First-principles data

Q: What does PBEsol give for LaRuSi$_3$ in I4mm, tetragonal?
A: The density of states within about 0.2 eV of the Fermi level is 0.366 states/eV per atom, the Drude plasma energy (mean over directions) is 4.207 eV, the Drude plasma energy (in the basal plane) is 3.796 eV, the Drude plasma energy (along c) is 4.926 eV, the resistivity times mean free path, ρλ (mean over directions) is 16.70 10⁻¹⁶ Ω m² and the resistivity times mean free path, ρλ (in the basal plane) is 20.46 10⁻¹⁶ Ω m².

Task: estimate the PBEsol result for TiTaC2 in P4/mmm.
Answer: density of states within about 0.2 eV of the Fermi level 0.294 states/eV per atom, mean Fermi velocity 6.990 10⁵ m/s, shear modulus (Hill average) 228.8 GPa, Young's modulus (Hill average) 550.3 GPa, elastic constant C11 602.3 GPa and elastic constant C12 205.2 GPa

Task: estimate the PBEsol+SOC result for rock-salt NbC in Fm-3m.
Answer: density of states within about 0.2 eV of the Fermi level 0.355 states/eV per atom and mean Fermi velocity 8.198 10⁵ m/s

Q: What does LDA give for HfMoC in P3m1, trigonal?
A: The density of states within about 0.2 eV of the Fermi level is 0.701 states/eV per atom and the mean Fermi velocity is 2.246 10⁵ m/s.

Q: What does r2SCAN give for YP (yttrium(III) phosphide) in Fm$\bar{3}$m, cubic?
A: The density of states within about 0.2 eV of the Fermi level is 0.074 states/eV per atom.

Q: What does r2SCAN give for ZrTiC in R3m, rhombohedral?
A: The density of states within about 0.2 eV of the Fermi level is 0.572 states/eV per atom and the mean Fermi velocity is 3.241 10⁵ m/s.

Task: estimate the PBEsol result for ordered Ta$_{0.5}$Nb$_{0.5}$W in P4/mmm, tetragonal.
Answer: density of states within about 0.2 eV of the Fermi level 0.644 states/eV per atom, mean Fermi velocity 7.068 10⁵ m/s, shear modulus (Hill average) 83.98 GPa, Young's modulus (Hill average) 227.2 GPa, elastic constant C11 365.7 GPa and elastic constant C12 219.2 GPa

Task: estimate the PBEsol result for HfP$_2$ (hafnium diphosphide) in P6/mmm, hexagonal.
Answer: density of states within about 0.2 eV of the Fermi level 0.636 states/eV per atom and mean Fermi velocity 7.250 10⁵ m/s

Q: What does PBE give for ZrVB2 in P4/mmm (on the lattice of ZrVC2)?
A: The density of states within about 0.2 eV of the Fermi level is 0.348 states/eV per atom and the mean Fermi velocity is 6.586 10⁵ m/s.

Q: What does PW91 give for ZrPt$_3$ in P6$_3$/mmc, hexagonal (in the unit cell of ZrNi$_3$) (remark: doubtful)?
A: The density of states within about 0.2 eV of the Fermi level is 0.116 states/eV per atom.

Task: estimate the PBEsol result for LiPt$_5$ in P6/mmm, hexagonal.
Answer: density of states within about 0.2 eV of the Fermi level 0.674 states/eV per atom, shear modulus (Hill average) 77.81 GPa, Young's modulus (Hill average) 204.9 GPa, elastic constant C11 260.1 GPa, elastic constant C12 121.2 GPa and elastic constant C13 133.8 GPa

Q: What does PBE give for Co$_2$P (dicobalt phosphide) in Fm$\bar{3}$m, cubic (in the unit cell of Ir$_2$P) (remark: doubtful)?
A: The density of states within about 0.2 eV of the Fermi level is 0.841 states/eV per atom.